tantalum nitride (P-6m2), (01-12) facet, WC-type structure, 16.3 Å slab, cut between atomic planes 0.42 Å apart, with N outermost on one side and Ta on the other, reconstructed in a cell of 2.94 × 11.69 Å, on the side cut with Ta outermost, for the N atom 1.99 Å below the outermost atom | r²SCAN (remark: r2SCAN probably overstates the clean faces' magnetism) | QTAIM atomic charge -1.60 e | shortest nitrogen-tantalum distance 2.124 Å | on-site magnetic moment m 0.01 Bohr magnetons
hydroxylated (-111) face of monoclinic-phase ZrO2 bearing 4.5 bridging OH groups per square nanometer, Al atom (bonded to O and 2 C, and to O of the surface) of intact adsorbed AlMe2(OiPr), coverage 0.75 per nm² | r2SCAN on r2SCAN+rVV10 geometries (remark: a bond of the surface opens) | initial-state Bader charge of Al (no core hole) 2.39 e | atoms-in-molecules (AIM) charge on Al with the core vacancy present and its charge counted 2.61 e | Bader electron gain ΔN of the adsorbate in response to core ionization (overestimates the transferred charge) 0.22
reaction CoCp(CO)2* → CoCp(CO)* + CO* on Co/Si-terminated CoSi(100) precovered with 5.1 CH3 per nm², 1.56 nm² cell | harmonic transition-state theory on RPBE//rev-vdW-DF2 (remark: may be too fast, as any rise to the separated fragments isn't counted; the reactant is unbound in this method, so this means little) | log10 of the rate constant of the forward reaction in s⁻¹ at 200 °C 1.3 | log10 of the rate constant of the forward reaction in s⁻¹ at 300 °C 3.4 | log10 of the rate constant of the forward reaction in s⁻¹ at 400 °C 4.9
Si–O scission (cluster: Si(CH3)(OH)2-OSi(OH)3, model for: low-k OSG, etchant: aq. H2F3⁻), 3 further explicit waters, etchant at 1 mol/L, associative path | PBE0-D3(BJ)/SMD//B3LYP-D4 (remark: this method missed its lab check; the change with temperature is unreliable) | log10 of the per-bond transition state theory rate in s⁻¹ at 80 °C in 1 M etchant 1.9
antipolar Pbca-HfO2 with 3.12% of the host cations replaced by beryllium and 1.56% of the oxygen sites left vacant to compensate, clamped to the polar phase's (111) plane at 0% biaxial strain, in its own lowest orientation, one quasi-random Hf31BeO63 cell | HSE06 on r2SCAN+rVV10 geometries (remark: not checked against measurements) | top of the occupied states relative to that of the polar orthorhombic Pca2_1 film, anion-aligned -0.04 eV | E_CBM − E_CBM(polar Pca21 film), aligned at the anions -0.13 eV
free-standing (011) slab of monoclinic (P21/c) Hf0.5Zr0.5O2 with 8 cation layers, Hf and Zr in alternate planes, with 1 HF taken up on each face per 38 Å² cell | r2SCAN+rVV10 (remark: not checked against measurements; sensitive to the arrangement of H) | interlayer spacing between cation layers 1 and 2 (numbered from the surface with the higher vacuum level) 1.415 Å | interlayer spacing between cation layers 2 and 3 (numbered from the surface with the higher vacuum level) 2.206 Å | interlayer spacing between cation layers 3 and 4 (numbered from the surface with the higher vacuum level) 1.517 Å | interlayer spacing between cation layers 4 and 5 (numbered from the surface with the higher vacuum level) 2.163 Å | interlayer spacing between cation layers 5 and 6 (numbered from the surface with the higher vacuum level) 1.518 Å | interlayer spacing between cation layers 6 and 7 (numbered from the surface with the higher vacuum level) 2.202 Å
monoclinic (P21/c) HfO2 with Mg on 3.12% of the cation sites and Ta on 6.25% of the cation sites, stress-free, one quasi-random Hf29Ta2MgO64 cell | DFT-LDA (remark: not checked against measurements) | energy relative to the polar orthorhombic Pca2_1 phase -48.4 meV per formula unit
initially clean Ag(111) after adsorption of 13.9 O atoms per nm², 0.86 nm² cell | r2SCAN+rVV10 (remark: a rebuilt layer, which a real surface needn't reach) | initial mean Bader charge on lifted surface Ag with 2 bonds to added O 0.00 e | mean Bader charge after the modification, lifted surface Ag bonded to 2 O of the added atoms 0.51 e | bond length d_avg before modification (unbroken backbonds to Ag neighbors, lifted surface Ag coordinated to 2 added O) 2.881 Å | Ag–Ag distance following modification, averaged over the intact back bonds of a lifted surface Ag carrying 2 added O 3.065 Å
H-covered Ge(001)-2×1, neutral Bi atom on Ge's site, 1.28 nm² cell | rev-vdW-DF2//r2SCAN+rVV10 (remark: r2SCAN+rVV10 missed its lab check; a structure isn't fully relaxed) | E_seg, 9th → 2nd layer (negative if favorable) -0.22 eV
P42/nmc tetragonal ZrO2 containing 6.25% tin on the metal sites, clamped to the polar phase's (001) plane at 0% biaxial strain, in its own lowest orientation, one quasi-random Zr30Sn2O64 cell | r2SCAN+rVV10 (remark: not checked against measurements) | average high-frequency dielectric constant ε_∞ 5.03
zinc blende gallium arsenide (F-43m), V_As-H_i, net spin 0 μB at charge +2 and 1 μB at charge +1, in a metastable form at charge +1 | HISS (remark: one charge is never the lowest (negative U)) | mass-weighted atomic displacement between the relaxed +2 and +1 charge states 5.26 amu^½ Å | largest single-atom relaxation between charge states +2 and +1 0.57 Å
m-hafnium oxide, point defect Ag_Hf, charge 0, spin 1/2, about C1 symmetry, nucleus: Hf with 7 O at 2.07 to 2.16 Å, 2.07 Å from the atom with the most spin | DD-PBE0 on HSE06 geometries (remark: the isotropic part lacks core polarization) | isotropic hyperfine coupling constant of ¹⁷⁷Hf -23.2 MHz | ¹⁷⁷Hf anisotropic hyperfine parameter b (A∥ = a + 2b) 0.64 MHz
(101)-oriented alpha-cristobalite SiO2 with 4.9 Q3 Si-OH surface sites per nm², band of the O-H stretch of weakly hydrogen-bonded OH bonded to Si (the higher in wavenumber of 2 such; 3 modes per cell) at the reacting site before the step O-H* + HfI4 → O-HfI3* + HI, 1.6 nm² cell | GGA-PBEsol (remark: not checked against measurements; rough, from few k-points) | IR band intensity per simulation cell (sum over both field directions parallel to the surface) 1200 km/mol
interstitial N2 in a-Ga2O3, mean over sites beside voids | r²SCAN (remark: a learned potential made the glass; not checked against measurements; a lower hop is often missed; one hop doesn't show how mobile it is) | lowest single-hop migration barrier of N2 in charge state 0 2.86 eV
wurtzite Al0.67Sc0.33N(0001) capacitor with Ru(0001) electrodes under short-circuit boundary conditions, 8 cation planes thick, ordered alloy with zigzag chains of the rarer cation, hcp Ru strained to fit the film, abrupt single-domain model, with 1/3 N removed for each outermost cation at its top interface, polarized away from the top interface, planes counted from the interface that the polarization points away from | r2SCAN+rVV10 (remark: not checked against measurements) | out-of-plane component of the cation–anion relative polar displacement for cation layer 2 0.51 Å | out-of-plane component of the cation–anion relative polar displacement for cation layer 3 0.52 Å | out-of-plane component of the cation–anion relative polar displacement for cation layer 4 0.52 Å | out-of-plane component of the cation–anion relative polar displacement for cation layer 5 0.52 Å | out-of-plane component of the cation–anion relative polar displacement for cation layer 6 0.52 Å | out-of-plane component of the cation–anion relative polar displacement for cation layer 7 0.51 Å
zircon-type hafnium silicate, P_Si-V_O, charge -3, atom: O with 1 P at 1.71 Å and 2 Hf at 2.14 to 2.31 Å, 1.5 Å from the defect | PBEsol ΔSCF on r2SCAN geometries (remark: such values missed their lab check) | O 1s core-level shift relative to the perfect crystal -1.36 eV
H-covered diamond(001)-2×1, neutral Sn atom on C's site, 1.01 nm² cell | r2SCAN+rVV10 (remark: includes a rearrangement of the surface) | QTAIM charge of the Sn atom in the top atomic layer 1.41 e | net Bader charge on the Sn atom in the second atomic layer 1.47 e | Bader charge of the Sn atom (in the third atomic layer (between the dimer rows)) 1.72 e | Bader charge of the Sn atom (in the third atomic layer (under a dimer row)) 1.83 e | Bader charge of the Sn atom (in the fourth atomic layer (between the dimer rows)) 1.77 e | Bader charge of the Sn atom (in the fourth atomic layer (under a dimer row)) 1.76 e
CH3C(ads) → CH3(ads) + C(ads) on Ir(100) | rev-vdW-DF2 (remark: this method missed its lab check) | E_a from the adsorbed reactant 1.44 eV
adsorbate-free monoclinic WO3(001), recoil ejection of WO from the surface, kick along the outward normal to the group WO as a whole, which has 5 W-O bonds to the surface and whose W lies 1.65 Å below the highest atom, 1.08 nm² cell at 0 K, one trajectory after a recoil of 13.67 eV, the departing fragment being the kicked atoms with any ligands that hung on them, less any that have broken away | r2SCAN molecular dynamics (remark: may be off, as the trajectory didn't conserve energy well) | M_frag (atomic spheres) at 15.33 fs 0.00 Bohr magnetons | M_frag (atomic spheres) at 31.24 fs 0.00 Bohr magnetons | M_frag (atomic spheres) at 52.18 fs 0.00 Bohr magnetons | M_frag (atomic spheres) at 80.25 fs 0.00 Bohr magnetons | M_frag (atomic spheres) at 107.25 fs 0.00 Bohr magnetons | M_frag (atomic spheres) at 137.25 fs 0.00 Bohr magnetons
4H-silicon carbide, point defect Ir_i, 4H polytype, charge 0, spin 1/2, about C1 symmetry, nucleus: C with 4 Si at 1.82 to 1.90 Å, 2.84 Å from the atom with the most spin | DD-PBE0 on HSE06 geometries | ¹³C isotropic hyperfine parameter a_iso 18.1 MHz | dipolar part of the ¹³C hyperfine interaction, (A∥ − A_iso)/2 2.98 MHz | atomic spin population (Voronoi partitioning) 0.027 electrons
(100) germanium with a 2×1 dimer reconstruction and every dimer atom singly H-terminated, etch step (*Ge)Ge(OH)3 + HF(g) → *GeH + GeF(OH)3(g) (HF breaking the last Ge-Ge back bond; once the site has reacted with 2 H2O), 1.28 nm² cell | rev-vdW-DF2//r2SCAN+rVV10 (remark: not checked against measurements) | energy of adsorption before reaction (negative = favourable) -0.56 eV
B diffusion in bulk hcp Ru | RPBE (remark: the same calculation in r2SCAN missed its lab check) | relative stability of substitutional B (energy above the lowest-energy B state there) 1.10 eV | E(B_i) − E(most stable B state there) 0.00 eV
ScF3(100) at its fivefold site, reaction Sc* + 3 F* + 2 THF(g) → Sc vacancy + ScF3(THF)2(g) at a top Sc atom (originally bonded to 5 F), 1.62 nm² cell | RPBE//r2SCAN+rVV10 (remark: not checked against measurements; includes a rearrangement of the surface; the vacancy's form may be peculiar to r2SCAN+rVV10) | total reaction energy per atom removed 3.16 eV
the gas-phase ion-pair formation e⁻ + ZrCl2(OMe)2 → ZrCl2(OMe)⁺ + OCH3⁻ + e⁻ | CCSD(T)//ωB97X-D3(BJ) (remark: not checked against measurements) | thermodynamic threshold (T = 0 K) 10.67 eV